GGA-PBEsol gives Cd2La3O8Y (#38) a strong-absorption onset (α = 10 μm⁻¹) of 3.759 eV, a power reflection coefficient at 589 nm of 17.15 %, a n at 589 nm of 2.414, a k (589 nm) of 0.005, a n at 193 nm of 2.260 and a k (193 nm) of 1.382.

LAK predicts that CoCuAl (I4mm) (+1.5% uniaxial strain along [100], other dimensions held) has a density of electronic states g(E) within roughly 0.2 eV on either side of the Fermi level of 0.441 states/eV per atom and a mean Fermi velocity ⟨v_F⟩ of 4.339 10⁵ m/s.

N12 gives Ge6SiC (P3m1) (-2.4% biaxial strain in the (0001) plane) a density of electronic states g(E) within roughly 0.2 eV on either side of the Fermi level of 0.088 states/eV per atom, an E_strain of 14.15 meV/atom and a ⟨σ_∥⟩ (tension positive) of -4.849 GPa.

SevenNet-0 (machine-learned potential) predicts that Zr3TaNb8 (R3m) has a lowest Γ-point phonon frequency excluding acoustic modes (imaginary reported as negative) of 48.21 cm⁻¹.

HSE predicts that NbSn2Te6 (#12) (remark: doubtful: it includes the strain energy of another functional's geometry) has a ΔH_f of -0.17 eV per atom.

PBE0 gives AlAsIn3P2Sb (#46) (+2% biaxial strain in the (001) plane, other dimensions held) a computed minimum direct band gap of 1.268 eV.

GGA-PBEsol gives Mn4N3 (#139) a unit-cell edge length a of 3.961 Å, a lattice constant c of 7.818 Å, a density of 7.086 g/cc and an average distance from each atom to its closest neighbor of 1.965 Å.

vdW-DF-C09 predicts that H16Na2O12S (#2) (+2.25% biaxial strain in the (001) plane, other dimensions held) has an effective mass of electrons of 0.53 m_0.

HSE06+D3(BJ) predicts that Hf2Se7TeZr2 (#8) (at 6 GPa) has a density of electronic states g(E) within roughly 0.4 eV on either side of the Fermi level of 0.115 states/eV per atom.

SG4 predicts that BaO12Sr3Zr4 (#38) has an effective mass of electrons of 0.63 m_0.

HSE gives Rh3IrAl4 (P4/mmm) (-2% biaxial strain in the (110) plane) a density of electronic states g(E) within roughly 0.2 eV on either side of the Fermi level of 0.169 states/eV per atom, an E_strain of 15.34 meV/atom and a ⟨σ_∥⟩ (tension positive) of -9.802 GPa.

PET-OMat-S (machine-learned potential) gives Ag3Co3W2 (#38) (+2.25% shear strain between [100] and [001]) an E_strain of 1.075 meV/atom and a τ of 1.022 GPa.

HSE gives AuFe2Ta3 (#123) (remark: doubtful: a missing or small moment may come from starting with too little spin, or none) a density of electronic states g(E) within roughly 0.2 eV on either side of the Fermi level of 0.419 states/eV per atom.

r²SCAN predicts that BaIn4IrRh2 (#166) (+3% biaxial strain in the (11-20) plane) has a density of electronic states g(E) within roughly 0.2 eV on either side of the Fermi level of 0.540 states/eV per atom, an E_strain of 15.72 meV/atom and a ⟨σ_∥⟩ (tension positive) of 3.422 GPa.

AM05 gives TiMnPd6 (P4/mmm) (at 10 GPa) a computed band gap of 0.00 eV.

HSE gives BiDy2O2 (#139) a computed band gap of 0.00 eV. Measurements on BiDy2O2 (I4/mmm) find a band gap of 0 eV (ThCr2Si2 type, a metal, no gap).

r²SCAN gives AuCoMn2Sb2 (#115) a net magnetic moment μ of 1.38 μB/atom.

HSE06+D3(BJ) predicts that C11H7N (#4) (+2.25% biaxial strain in the (001) plane) has an effective mass of electrons of 3.05 m_0.

r²SCAN gives CCr2N3Ti2 (#35) (+1.5% uniaxial strain along [001], other dimensions held) a net magnetic moment μ of 0.00 μB/atom.

PET-OMat-S (machine-learned potential) gives AuIn4La12Ni (#189) a ΔH_f of -0.39 eV per atom.

HSE06+D3(BJ) gives S2Se2Te2W3 (#156) (P3m1 order with 4% unlike pairs) a computed band gap of 0.51 eV.

PET-OMat-S (machine-learned potential) predicts that BiCs4Hg4Sb3Tl4 (#160) (remark: without LO-TO splitting) has a highest Γ-point phonon frequency of 90 cm⁻¹.

r²SCAN gives CoIr2Zn (#99) (remark: doubtful) a volume of 13.2 A^3/atom.

PBEsol+D3 predicts that SSb (#164) (-0.5% biaxial strain in the (0001) plane) (remark: doubtful: it relaxed to a cell whose proportions differ from the given one's by over 8%) has an E_strain of 0.374 meV/atom and a ⟨σ_∥⟩ (tension positive) of -0.502 GPa.

GLLB-SC predicts that CaIrO3-type aluminium oxide (#63) (at 6 GPa) has a direction-averaged hole mass m_h (harmonic mean) of 1.311 m_0.

WC gives NiCu (P3m1) (at 2 GPa) a density of electronic states g(E) within roughly 0.2 eV on either side of the Fermi level of 1.135 states/eV per atom, a mean Fermi velocity ⟨v_F⟩ of 2.525 10⁵ m/s, a spin polarization P close to the Fermi level of -59.79 % and a largest atomic spin magnetic moment of 0.432 μB.

GGA-PBEsol predicts that Pb4SrTe5 (R-3m) (+0.8% biaxial strain in the (0001) plane) has a direction-averaged hole mass m_h (harmonic mean) of 0.170 m_0, an E_strain of 0.761 meV/atom and a ⟨σ_∥⟩ (tension positive) of 0.453 GPa.

r²SCAN predicts that O8Sr2Zr3 (#12) has a ΔH_f of -3.57 eV per atom.

HSE predicts that ZrTi2MoZn2 (Cmmm) (+3% uniaxial strain along [001], other dimensions held) has a density of electronic states g(E) within roughly 0.2 eV on either side of the Fermi level of 0.737 states/eV per atom, an E_strain of 8.618 meV/atom and a uniaxial tensile stress (negative in compression) of 4.965 GPa.

HSE predicts that BaTaRhO6 (P312) has a net magnetic moment μ of 0.22 μB/atom.

HSE predicts that AlPd2SbTi2 (#40) (at 2.5 GPa) has a unit-cell edge length a of 8.487 Å, a unit cell dimension b of 8.517 Å, a lattice constant c of 12.03 Å, a density of 6.988 g/cc, an average distance from each atom to its closest neighbor of 2.550 Å and a ⟨d_NN⟩ (Al site, 4-fold coordination) of 2.571 Å.

GGA-PBEsol gives InN8ScY6 (#10) a volume of 13.7 A^3/atom.